| Compound | System | Theory | Remark | Activation energy from the adsorbed state [eV] | ΔE‡ measured from the separated reactants [eV] | Activation energy of the reverse reaction starting from the adsorbed products [eV] | Overall energy barrier (largest increase from any state to a subsequent one, including desorption) [eV] |
|---|---|---|---|---|---|---|---|
| amorphous SiO2 with 4.1 × 10¹⁴ F atoms/cm² | etch step (*O)SiF3 + HCl(g) → *OH + SiClF3(g) (HCl breaking the last Si-O back bond; once the site has reacted with 2 HF), initial d(Si-F) = 1.56, 1.57, 1.57 Å and d(Si-O) = 1.60 Å at the reacting Si, 1.60 Å bond broken, cell area 1.45 nm² | HSE06-D3(BJ)//r2SCAN+rVV10 | r2SCAN+rVV10 missed its lab check on barriers; one patch of a glass that a learned potential made; one site of one small amorphous model; the surface is metastable, as it has a lower form | 1.47 | 1.25 | 1.13 | 1.47 |